Calculated properties

Within r2SCAN+D3(BJ), a sheet of BiTe2 in C2/m (3 layers) is found to have a cleavage energy E$_{cl}$ of 0.4 J m⁻². Within MS0, the (101) surface plane of AgF$_{2}$ (silver difluoride) in I4/mcm (6.1 Å film) (remark: doubtful: it includes the strain energy of another functional's geometry) is found to have a surface energy of 0.3 J m⁻². A Sn-on-Sb substitution (Sn$_{\mathrm{Sb}}$) in Ga$_{3}$PAsSb in P2$_{1}$ (1 in 8) was studied in HSE, where its theoretical widest DOS gap near the Fermi level E$_{F}$ equals 0.576 eV and its theoretical E$_{gap}$ (HOMO-LUMO) equals 0.000 eV. The (010) surface of orthorhombic ZnGeN2 in Pna21 (16.0 Å film) was studied in vdW-DF-cx (remark: doubtful: it includes the strain energy of another functional's geometry), where its surface energy equals 2.0 J m⁻².